transition-state theory on r2SCAN+rVV10 gives the reaction O-H* + Hf(OtBu)4 → O-Hf(OtBu)3* + tBuOH (Hf(OtBu)4 = tetrakis(tert-butoxo)hafnium) at a full inhibitor layer of (dimethylamino)trimethylsilane (bound by SiMe3(NMe2) + H* → SiC3H9* + C2H7N; 2.5 per nm²) on non-crystalline HfO2 with 6.7 surface OH groups per square nanometer (1.19 nm² slab cell, gas phase at 10 Pa) (remark: not checked against measurements; a surface atom is drawn up, over an unknown barrier; an unconfirmed saddle; crowded by its periodic images; one patch of a glass that a learned potential made; the top may be a constrained point on the way into the layer; with estimated vibrations) a log10 of the prefactor of the reaction from the adsorbed state in s⁻¹ at 250 °C of 10.4 and a lg(k/s⁻¹) for the reaction starting from the adsorbed state, 250 °C of -2.9.

transition-state theory on r2SCAN+rVV10 gives the reaction Ru(tmm)(CO)3 → Ru(tmm)(CO)2* + CO* (Ru(tmm)(CO)3 = tricarbonyl(trimethylenemethane)ruthenium) at a full inhibitor layer of benzenethiol (bound by PhSH → C6H5S* + ½ H2; 5.4 per nm²), less one molecule per cell, on clean Cu(111) (1.48 nm² slab cell, gas phase at 10 Pa) (remark: not checked against measurements; a higher saddle may lie on the way; a lower path may exist; the inhibitors move aside, over an unknown barrier; with estimated vibrations) a log10 of the prefactor of the reaction from the adsorbed state in s⁻¹ at 250 °C of 12.6 and a lg(k/s⁻¹) for the reaction starting from the adsorbed state, 250 °C of -18.9.

transition-state theory on r2SCAN+rVV10 gives the reaction [C4H9S]* + HfCp2Me2 → Me* + [C4H9S]Hf(C5H5)2Me (HfCp2Me2 = bis(cyclopentadienyl)dimethylhafnium) at a full inhibitor layer of butanethiol (bound by BuSH → C4H9S* + ½ H2; 5.7 per nm²), less one molecule per cell, on clean Ru(0001) (1.57 nm² slab cell, gas phase at 10 Pa) (remark: not checked against measurements; a higher saddle may lie on the way; from a constrained structure, not a true saddle; with estimated vibrations) a log10 of the prefactor of the reaction from the adsorbed state in s⁻¹ at 250 °C of 10.6 and a lg(k/s⁻¹) for the reaction starting from the adsorbed state, 250 °C of -15.5.

transition-state theory on r2SCAN+rVV10 predicts that the reaction Hf(MeCp)2Me2 → C14H19Hf* + H* (by C-H scission; Hf(MeCp)2Me2 = dimethylbis(methylcyclopentadienyl)hafnium) at a full inhibitor layer of butanethiol (bound by BuSH → C4H9S* + ½ H2; 6.1 per nm²) on clean W(110) (1.48 nm² slab cell, gas phase at 10 Pa) (remark: not checked against measurements; from a constrained structure, not a true saddle; the inhibitors move aside, over an unknown barrier; with estimated vibrations) has a log10 of the prefactor of the reaction from the adsorbed state in s⁻¹ at 250 °C of 11.3 and a lg(k/s⁻¹) for the reaction starting from the adsorbed state, 250 °C of -51.8.